DFT results

trigonal Ir2Ga3 in P-3m1, no. 164 / DFT (r2SCAN) / theoretical E_gap 0.00 eV
tetragonal vanadium(III) oxyfluoride in I4/m, no. 87 / r²SCAN+U / volume 13.5 Å³/atom
SrSc2S4 in Pnma / r²SCAN with the gap of HSE06, with independent particles / extinction coefficient κ of the film at a wavelength of 193 nm 1.60 / film refractive index at 193 nm 2.22
rhombohedral HoOs3IrP12 in R-3, no. 148, (4-3-11) facet / DFT (r2SCAN) / γ_surf 1.74 J m⁻²